Simulation summary

Be2Zn3S5 in R3m, on the lattice of Be2Zn3Se5 | r2SCAN | mean electron mass 0.24 electron masses
C8H8OSe2 in P-1, pressure: 1 GPa | r2SCAN+rVV10 (remark: doubtful) | mean electron mass 4.07 electron masses
Pb3MgSe2Te2 in R3m, biaxially strained by -1% in the (10-10) plane | PBEsol | mean electron mass 0.19 electron masses
ilmenite-type ZnGeO3 in R-3, +1.5% shear strain between [1-100] and [0001] | HSE06 | mean electron mass 0.27 electron masses
ordered AgAl0.5Ga0.5Se2 in I-4 | LDA | mean electron mass 0.09 electron masses
BaSiCl6 in Fm-3m | LDA | mean electron mass 0.49 electron masses
Cd5OTe4 in I-4m2, -3.6% uniaxial strain along [001] | r2SCAN | mean electron mass 0.09 electron masses
tin platinum oxide (SnPt2O6) in C2/m | HLE16 (remark: doubtful) | mean electron mass 2.10 electron masses
BaSrAu2S2H2 in P4mm | PBEsol | mean electron mass 0.20 electron masses
barium scandium niobium oxide (Ba2ScNbO6) in Amm2, (010) in-plane biaxial strain of -4.5%, no out-of-plane cell relaxation | PBEsol (remark: doubtful) | mean electron mass 0.65 electron masses
Cs2GeClBr3 in Immm, biaxially strained by -1% in the (001) plane | PBEsol | mean electron mass 0.16 electron masses
C4H5BrClN3 in P-1 | HSE06+D3 | mean electron mass 3.52 electron masses